{"formula": "monoclinic HfO2", "sg": "P21/c", "case": "La on Hf's site next to interstitial H, charge +1, spin 1/2, about C1 symmetry, nucleus: Hf with 7 O at 2.03 to 2.23 Å, 3.1 Å from the atom with the most spin", "xc": "HSE06", "remark": "the isotropic part lacks core polarization", "Hf-177 isotropic HFCC [MHz]": -7.59, "¹⁷⁷Hf anisotropic hyperfine parameter b (A∥ = a + 2b) [MHz]": -0.34}
{"formula": "HZO", "sg": "Pc, No. 7", "case": "hafnium vacancy defect (Vac_Hf), polar orthorhombic phase, Hf and Zr in alternate (001) planes, charge -1, spin 1/2, about C1 symmetry, nucleus: Hf with 7 O at 2.08 to 2.29 Å, 2.98 Å from the atom with the most spin", "xc": "r²SCAN on HSE06 geometries", "remark": "the state is in doubt; the isotropic part lacks core polarization", "Hf-177 isotropic HFCC [MHz]": 25.6, "¹⁷⁷Hf anisotropic hyperfine parameter b (A∥ = a + 2b) [MHz]": 3.88}
{"formula": "zircon-type hafnium silicate", "case": "hydrogen-vacancy pair (H_i–Vac_Hf), charge 0, spin 1/2, about C1 symmetry, nucleus: Hf with 8 O at 1.99 to 2.40 Å, 2.4 Å from the atom with the most spin", "xc": "PBEsol on HSE06 geometries", "remark": "this charge is never the stable one; the isotropic part lacks core polarization", "Hf-177 isotropic HFCC [MHz]": -9.39, "¹⁷⁷Hf anisotropic hyperfine parameter b (A∥ = a + 2b) [MHz]": -0.40}